Simulation summary

NiPtGeO6 [P-31c, #163] | r²SCAN+U | computed energy gap 0.0 eV
intermetallic NbV2Pd6 [C2/m, #12] | r2SCAN meta-GGA | Nb 4d partial density of states at the Fermi level per eV per Nb atom 0.72 | V 3d partial density of states at the Fermi level per eV per V atom 0.75 | Pd 4d partial density of states at the Fermi level per eV per Pd atom 0.13
LiAcO2 [Cmcm] | r2SCAN meta-GGA | atomic volume 14 Å3/atom
barium strontium gold phosphide (BaSrAuP) [F-43m, #216] | r²SCAN+rVV10 | incompressibility 47 GPa
anti-Th3P4-type Pr4As3 | r²SCAN+rVV10 | atomic volume 27 Å3/atom
thorium silicide (Th3Si2) [P4/mbm, #127] | r2SCAN meta-GGA | modulus of rigidity 52.1 GPa | modulus of elasticity in tension 132 GPa | Poisson coefficient 0.26 | calculated density 9.71 g/cc | hydrostatic bulk modulus 92.4 GPa | AU 0.43; vs experiment: density 9.8 g/cm³ (X-ray)
Ra2OsO5(OH) [Cm, #8] | r2SCAN meta-GGA | E_f -2.0 eV/atom
AgSn4Se5 [I4/m] | r²SCAN+rVV10 | absorptive part of the interband relative permittivity at 3 eV 19 | absorptive part of the interband relative permittivity at 5 eV 5.7